DFT results

Task: estimate the PBEsol result for La7Ni3 (space group P63mc) (+4.5% shear strain between [11-20] and [0001]).
Answer: mean distance to the nearest neighbour 2.796 Å, shortest distance from La to its first shell of neighbours 2.747 Å and longest distance from La to its first shell of neighbours 3.111 Å

Q: What does PBEsol give for cubic perovskite PbGeO3 (+2% strain along [001], no Poisson relaxation)?
A: The mean distance to the nearest neighbour is 2.087 Å, the shortest distance from Ge to its first shell of neighbours is 1.920 Å and the longest distance from Ge to its first shell of neighbours is 1.959 Å.

Task: estimate the r2SCAN result for Hf3Ti5N8 (space group P2/m) (+3% biaxial strain in the (001) plane, other dimensions held).
Answer: mean distance to the nearest neighbour 2.191 Å, shortest distance from Ti to its first shell of neighbours 2.145 Å and longest distance from Ti to its first shell of neighbours 2.289 Å

Q: What does r2SCAN give for Cd5ZnS5Se (space group P2) (+3% uniaxial strain along [001], other dimensions held)?
A: The mean distance to the nearest neighbour is 2.498 Å, the shortest distance from Zn to its first shell of neighbours is 2.381 Å and the longest distance from Zn to its first shell of neighbours is 2.382 Å.

Q: What does PBEsol give for CdSe (space group P6_3mc, hexagonal) (with the lattice vectors of CdS)?
A: The mean distance to the nearest neighbour is 2.519 Å and the mean distance from the Se site to its 4 nearest neighbours is 2.519 Å.

Q: What does PBEsol give for MgZnGe2O6 (space group R3, rhombohedral) (with the lattice vectors of MgZnSi2O6)?
A: The mean distance to the nearest neighbour is 1.845 Å and the mean distance from the Ge site to its 6 nearest neighbours is 1.864 Å.

Q: What does PBEsol give for Be2RuPt (space group P4/mmm, tetragonal) (+2.4% shear, axes [100] and [001])?
A: The mean distance to the nearest neighbour is 2.380 Å, the shortest distance from Be to its first shell of neighbours is 2.367 Å and the longest distance from Be to its first shell of neighbours is 2.908 Å.

Q: What does PBE give for a nanosheet of PbO (isotropic in-plane strain of +0.75%)?
A: The mean distance to the nearest neighbour is 2.359 Å, the height between the outermost atoms is 2.373 Å, the shortest distance from Pb to its first shell of neighbours is 2.359 Å and the longest distance from Pb to its first shell of neighbours is 2.359 Å.

Q: What does PBEsol give for AlN (+2.4% strain along [11-20], no Poisson relaxation)?
A: The mean distance to the nearest neighbour is 1.904 Å, the shortest distance from N to its first shell of neighbours is 1.904 Å and the longest distance from N to its first shell of neighbours is 1.914 Å.

Task: estimate the PBEsol result for a nanosheet of ZrSSe (with the lattice vectors of SnSSe).
Answer: mean distance to the nearest neighbour 2.597 Å, height between the outermost atoms 3.198 Å and mean distance from the Zr site to its 6 nearest neighbours 2.620 Å

Task: estimate the r2SCAN result for SnSi3C2Ge2 (space group Pm) (+2.4% shear strain between [001] and [010]).
Answer: mean distance to the nearest neighbour 2.083 Å and shortest distance from Ge to its first shell of neighbours 2.374 Å

Task: estimate the r2SCAN result for HfMo2N3 (space group P-6m2, hexagonal) (+2.4% biaxial strain parallel to (0001), zero out-of-plane strain).
Answer: mean distance to the nearest neighbour 2.232 Å, shortest distance from N to its first shell of neighbours 2.220 Å and longest distance from N to its first shell of neighbours 2.281 Å

Task: estimate the r2SCAN result for HfTi2TaO8 (space group Pm, monoclinic) (with the lattice vectors of HfTi2VO8).
Answer: mean distance to the nearest neighbour 1.943 Å and mean distance from the Ta site to its 6 nearest neighbours 1.982 Å

Q: What does PBE give for Pb2SiGeO8 (space group Pm, monoclinic) (with the lattice vectors of Sn2SiGeO8)?
A: The mean distance to the nearest neighbour is 1.909 Å and the mean distance from the Pb site to its 6 nearest neighbours is 2.112 Å.

Q: What does PBEsol give for CsCl-type RbCl (+3.6% strain along [110], no Poisson relaxation)?
A: The mean distance to the nearest neighbour is 3.367 Å, the shortest distance from Cl to its first shell of neighbours is 3.367 Å and the longest distance from Cl to its first shell of neighbours is 3.448 Å.

Q: What does PBE give for Fe3Ni (space group Pm-3m, cubic) (with the lattice vectors of Fe3Pt)?
A: The mean distance to the nearest neighbour is 2.642 Å and the mean distance from the Ni site to its 12 nearest neighbours is 2.642 Å.

Q: What does PBEsol give for AgCuCr2O4 (space group C2/m, monoclinic) (+4.5% shear, axes [100] and [010])?
A: The mean distance to the nearest neighbour is 1.940 Å, the shortest distance from O to its first shell of neighbours is 1.890 Å and the longest distance from O to its first shell of neighbours is 2.033 Å.

Q: What does LDA give for Au (remark: doubtful)?
A: The mean distance to the nearest neighbour is 2.880 Å, the lattice constant a is 4.073 Å and the mean distance from the Au site to its 12 nearest neighbours is 2.880 Å.
Experimentally, it has a = 4.079 Å (fcc, 298 K, X-ray diffraction).

Task: estimate the PBEsol result for Heusler ZnCo2Ge (with the lattice vectors of FeCo2Ge) (remark: doubtful).
Answer: mean distance to the nearest neighbour 2.446 Å and mean distance from the Zn site to its 8 nearest neighbours 2.446 Å

Task: estimate the r2SCAN result for Y2Sc5InN8 (space group Cmmm, orthorhombic) (+2.25% shear, axes [010] and [001]).
Answer: mean distance to the nearest neighbour 2.282 Å, shortest distance from Y to its first shell of neighbours 2.325 Å and longest distance from Y to its first shell of neighbours 2.355 Å

Task: estimate the PBE result for PdNi6 (space group R-3, rhombohedral) (+0.75% shear, axes [1-100] and [0001]).
Answer: mean distance to the nearest neighbour 2.484 Å, shortest distance from Pd to its first shell of neighbours 2.558 Å and longest distance from Pd to its first shell of neighbours 2.576 Å

Q: What does PBE give for SiGe (space group Cm, monoclinic) (+1.5% shear, axes [010] and [001])?
A: The mean distance to the nearest neighbour is 2.405 Å, the shortest distance from Si to its first shell of neighbours is 2.364 Å and the longest distance from Si to its first shell of neighbours is 2.438 Å.

Q: What does PBE give for InGaO3 (space group R32, rhombohedral) (+4.5% shear, axes [0001] and [1-100])?
A: The mean distance to the nearest neighbour is 2.034 Å, the shortest distance from Ga to its first shell of neighbours is 1.979 Å and the longest distance from Ga to its first shell of neighbours is 2.155 Å.

Task: estimate the PBE result for a nanosheet of AsSbSeTe2.
Answer: mean distance to the nearest neighbour 2.907 Å, height between the outermost atoms 6.869 Å, lattice constant a 4.108 Å and mean distance from the As site to its 6 nearest neighbours 2.868 Å

Q: What does PBEsol give for TiWSn4 (space group Fdd2, orthorhombic) (+4.5% biaxial strain parallel to (001), zero out-of-plane strain)?
A: The mean distance to the nearest neighbour is 2.886 Å, the shortest distance from W to its first shell of neighbours is 2.857 Å and the longest distance from W to its first shell of neighbours is 3.013 Å.

Task: estimate the PBEsol result for SrCaRu2O6 (space group I-42m) (+3% uniaxial strain along [110], other dimensions held).
Answer: mean distance to the nearest neighbour 2.077 Å, shortest distance from O to its first shell of neighbours 1.963 Å and longest distance from O to its first shell of neighbours 2.024 Å

Q: What does LDA give for CdZnSeTe (space group R3m, rhombohedral) (+2.4% biaxial strain parallel to (10-10), zero out-of-plane strain)?
A: The mean distance to the nearest neighbour is 2.587 Å, the shortest distance from Zn to its first shell of neighbours is 2.541 Å and the longest distance from Zn to its first shell of neighbours is 2.635 Å.

Task: estimate the PBEsol result for CdZn2Te3 (space group I-4m2, tetragonal) (+4.5% shear, axes [001] and [110]).
Answer: mean distance to the nearest neighbour 2.654 Å, shortest distance from Zn to its first shell of neighbours 2.627 Å and longest distance from Zn to its first shell of neighbours 2.656 Å

Q: What does PBE give for MgMnS2 (space group C2/m) (+1.5% shear strain between [001] and [010])?
A: The mean distance to the nearest neighbour is 2.441 Å, the shortest distance from Mn to its first shell of neighbours is 2.397 Å and the longest distance from Mn to its first shell of neighbours is 2.581 Å.

Q: What does PBE+D3(BJ) give for Au2AgIn2 (space group P3m1) (+4.5% biaxial strain in the (0001) plane, other dimensions held)?
A: The mean distance to the nearest neighbour is 2.969 Å, the shortest distance from Au to its first shell of neighbours is 2.865 Å and the longest distance from Au to its first shell of neighbours is 3.182 Å.

Q: What does PBEsol give for Hg2P3Cl (space group C2/c, monoclinic) (+1.6% strain along [100], no Poisson relaxation)?
A: The mean distance to the nearest neighbour is 2.423 Å, the shortest distance from Hg to its first shell of neighbours is 2.471 Å and the longest distance from Hg to its first shell of neighbours is 2.483 Å.

Task: estimate the PBEsol result for Cs2YAgCl6 (space group Fm-3m) (+2% biaxial strain in the (001) plane, other dimensions held).
Answer: mean distance to the nearest neighbour 2.858 Å, shortest distance from Cl to its first shell of neighbours 2.621 Å and longest distance from Cl to its first shell of neighbours 2.762 Å